Task: estimate the DFT (r2SCAN) result for La6PtSn2 (P-62m).
Answer: theoretical E_gap 0.0 eV

Q: What does hybrid DFT (HSE06) give for TiGeO4 (Cmmm)?
A: The theoretical E_gap is 2.9 eV.

Q: What does DFT (r2SCAN) give for Zr5Fe3 (P4/mmm)?
A: The theoretical E_gap is 0.0 eV.

Q: What does DFT (r2SCAN) give for CaPd3Sn2 (P6/mmm)?
A: The theoretical E_gap is 0.0 eV.

Q: What does hybrid DFT (HSE06) give for SrCuAs2O7 (P21/c)?
A: The theoretical E_gap is 4.3 eV.

Task: estimate the DFT (r2SCAN) result for Bi4Cu4S9 (Pnma).
Answer: theoretical E_gap 0.9 eV

Q: What does GW (G₀W₀@r2SCAN) give for NaScSi2O6 pyroxene?
A: The theoretical E_gap is 8.7 eV.

Q: What does hybrid DFT (HSE06) give for LaCeAsO2 (I4mm)?
A: The theoretical E_gap is 0.5 eV.

Q: What does hybrid DFT (HSE06) give for Th7Te12 (P-6)?
A: The theoretical E_gap is 0.0 eV.

Task: estimate the DFT (r2SCAN) result for Ag5InGa2 (Immm).
Answer: theoretical E_gap 0.0 eV

Q: What does r2SCAN+rVV10 give for K3AgMg2Cl9 (C2/m)?
A: The theoretical E_gap is 0.1 eV.

Q: What does hybrid DFT (HSE06) give for BaSiS3 (C2/c)?
A: The theoretical E_gap is 3.8 eV.